According to GGA-PBE, a neutral vacancy on the gallium sublattice (V_Ga) (site 1 of 2) in ordered In0.2Ga0.8P [Imm2, #44] (simulation box of 30 atoms) has a M_tot per cell of 1.088 μB and a maximum spin magnetic moment on a single atom of 0.147 μB.